DFT results

formula; system; theory; remark; result
Si-O scission by OH⁻(aq) in Si(OH)3-OGa(OH)2(H2O) (Ga silicate cluster); 1 M etchant, 3 more waters treated explicitly, associative channel; PBE0-D3(BJ)/SMD//B3LYP-D4; "this method missed its lab check; the change with temperature is unreliable; the metal has fewer neighbors than in many solids, so may react far more easily than its film; the metal may hold too few waters; forms with a further bridge, which can be much lower, were left out"; common logarithm of the transition-state theory (TST) rate per bond per second in 1 molar etchant at 80 °C -2.5
H3PO4-assisted hydrolysis of the Si–N bond in the silicon oxynitride cluster model Si(OSiH3)(NH2)2-NHSiH3 in aqueous solution; 1 M etchant, 3 more waters treated explicitly, associative channel; PBE0-D3(BJ)/SMD//B3LYP-D4; "this method missed its lab check; the change with temperature is unreliable; probably overstates the barrier, as another protonated group would leave first; ωB97M-V's Si-N barriers are far below those from measured etch rates"; "common logarithm of the transition-state theory (TST) rate per bond per second in 1 molar etchant at 80 °C 0.1; common logarithm of the transition-state theory (TST) rate per bond per second in 1 molar etchant at 160 °C 2.7"
the aqueous cleavage of the Si-N bond of Si(OH)3-NHSi(CH3)3 (a cluster model of SiCN) by F⁻; 3 further explicit waters, etchant at 1 mol/L, associative path; PBE0-D3(BJ)/SMD//B3LYP-D4; "this method missed its lab check; the change with temperature is unreliable; ωB97M-V's Si-N barriers are far below those from measured etch rates"; common logarithm of the transition-state theory (TST) rate per bond per second in 1 molar etchant at 80 °C 1.0
aqueous-phase Si–Si bond scission by water (aided by H3PO4) in the SiH2(SiH3)-SiH3 cluster model of Si; with 3 extra water molecules treated explicitly, 1 mol L⁻¹ etchant, direct pathway involving no adduct; PBE0-D3(BJ)/SMD//B3LYP-D4; "this method missed its lab check; the change with temperature is unreliable"; "common logarithm of the transition-state theory (TST) rate per bond per second in 1 molar etchant at 80 °C -9.4; common logarithm of the transition-state theory (TST) rate per bond per second in 1 molar etchant at 160 °C -6.9"
Si-Si bond cleavage in SiH(SiH3)2-SiH3 (a cluster model of silicon) by HCl in aqueous solution; 3 additional explicit water molecules, 1 M preassociated etchant, direct pathway without adduct formation; DLPNO-CCSD(T)/CBS//B3LYP-D4 plus ωB97M-V/SMD solvation; "this method missed its lab check; the change with temperature is unreliable"; log₁₀(k_TST/s⁻¹) per bond (80 °C, [preassociated etchant] = 1 M) -10.3
the aqueous cleavage of the Si-O bond of Si(CH3)2(OH)-OH (a cluster model of a low-k organosilicate) by H3PO4; 3 further explicit waters, etchant at 1 mol/L, direct path with no adduct; ωB97M-V/C-PCM//B3LYP-D4; "this method missed its lab check; the change with temperature is unreliable"; "common logarithm of the transition-state theory (TST) rate per bond per second in 1 molar etchant at 80 °C -2.5; common logarithm of the transition-state theory (TST) rate per bond per second in 1 molar etchant at 160 °C -1.6"
wet-etch reaction in which aqueous HF2⁻ breaks the Si-Si bond of silicon modeled as a Si(SiH3)3-SiH3 cluster; 1 M etchant, 3 more waters treated explicitly, associative channel; r2SCAN-D4/SMD//B3LYP-D4; "this method missed its lab check; the change with temperature is unreliable"; common logarithm of the transition-state theory (TST) rate per bond per second in 1 molar etchant at 80 °C -8.7
aqueous reaction of HCl with Si(NHSiH3)2F–NHSiH3 (a molecular model of silicon nitride) to cleave the Si–N linkage; 3 additional explicit water molecules, 1 M preassociated etchant, associative pathway; PBE0-D3(BJ)/SMD//B3LYP-D4; "this method missed its lab check; the change with temperature is unreliable; ωB97M-V's Si-N barriers are far below those from measured etch rates"; log₁₀(k_TST/s⁻¹) per bond (80 °C, [preassociated etchant] = 1 M) 0.9
Ge-Ge bond cleavage by F⁻ in the germanium cluster model Ge(GeH3)2(OH)-GeH3 in water; with 3 extra water molecules treated explicitly, 1 mol L⁻¹ etchant, direct pathway involving no adduct; ωB97M-V/C-PCM//B3LYP-D4; "this method missed its lab check; the change with temperature is unreliable; ωB97M-V's barriers for Ge and SiGe are far above those from measured etch rates"; common logarithm of the transition-state theory (TST) rate per bond per second in 1 molar etchant at 80 °C -6.9
aqueous cleavage of the B-N bond of B(NH2)(OH)-NHB(NH2)2 (a cluster model of boron nitride) by HF with H3O⁺; 3 additional explicit water molecules, 1 M preassociated etchant, associative pathway; PBE0-D3(BJ)/SMD//B3LYP-D4; "this method missed its lab check; the change with temperature is unreliable; probably overstates the barrier, as another protonated group would leave first; rough, as its top isn't a saddle"; log₁₀(k_TST/s⁻¹) per bond (80 °C, [preassociated etchant] = 1 M) 2.8
aqueous cleavage of the B-N bond of B(OH)2-NHB(NH2)2 (a cluster model of boron nitride) by H3PO4; 1 M etchant, 3 more waters treated explicitly, associative channel; LC-ωPBE-D3(BJ)/SMD//B3LYP-D4; "this method missed its lab check; the change with temperature is unreliable"; "common logarithm of the transition-state theory (TST) rate per bond per second in 1 molar etchant at 80 °C 5.2; common logarithm of the transition-state theory (TST) rate per bond per second in 1 molar etchant at 160 °C 4.5"
aqueous reaction of H3PO4 with Si(NHSiH3)2F–NHSiH3 (a molecular model of silicon nitride) to cleave the Si–N linkage; 1 M etchant, 3 more waters treated explicitly, associative channel; r2SCAN-D4/SMD//B3LYP-D4; "this method missed its lab check; the change with temperature is unreliable; ωB97M-V's Si-N barriers are far below those from measured etch rates"; "common logarithm of the transition-state theory (TST) rate per bond per second in 1 molar etchant at 80 °C 5.9; common logarithm of the transition-state theory (TST) rate per bond per second in 1 molar etchant at 160 °C 5.3"
the aqueous cleavage of the Si-N bond of SiF3-N(SiH3)2 (a cluster model of silicon nitride) by HF with H3O⁺; 3 further explicit waters, etchant at 1 mol/L, its parts already together, associative path; LC-ωPBE-D3(BJ)/SMD//B3LYP-D4; "this method missed its lab check; the change with temperature is unreliable; ωB97M-V's Si-N barriers are far below those from measured etch rates"; log₁₀(k_TST/s⁻¹) per bond (80 °C, [preassociated etchant] = 1 M) 3.8
the aqueous cleavage of the Si-Si bond of SiF3-Si(SiH3)3 (a cluster model of silicon) by OH⁻; 3 further explicit waters, etchant at 1 mol/L, associative path; r2SCAN-D4/SMD//B3LYP-D4; "this method missed its lab check; the change with temperature is unreliable"; common logarithm of the transition-state theory (TST) rate per bond per second in 1 molar etchant at 80 °C 5.6
aqueous cleavage of the Si-O bond of Si(OSi(OH)3)2F-OSi(OH)3 (a cluster model of SiO2) by H3PO4; 1 M etchant, 3 more waters treated explicitly, associative channel; ωB97M-V/C-PCM//B3LYP-D4; "this method missed its lab check; the change with temperature is unreliable"; "common logarithm of the transition-state theory (TST) rate per bond per second in 1 molar etchant at 80 °C -1.3; common logarithm of the transition-state theory (TST) rate per bond per second in 1 molar etchant at 160 °C -1.0"
aqueous oxidation of the Si-Si bond of Si(BH3⁻)(SiH3)(OH)-SiH3 (a cluster model of silicon with boron) by peracetic acid; single-step oxidation in 1 M etchant, 3 extra water molecules treated explicitly; LC-ωPBE-D3(BJ)/SMD//B3LYP-D4; "this method missed its lab check; the change with temperature is unreliable"; common logarithm of the transition-state theory (TST) rate per bond per second in 1 molar etchant at 80 °C -8.1